Q: What does r2SCAN give for CaZnSi2N4 (I-4) (remark: without LO-TO splitting)?
A: The maximum zone-center phonon frequency (no LO-TO splitting) is 911 1/cm.

Task: estimate the r2SCAN result for Cd2P3Cl (C2/c).
Answer: average phonon frequency of the Cd atoms 93 1/cm, average phonon frequency of the P atoms 313 1/cm and average phonon frequency of the Cl atoms 124 1/cm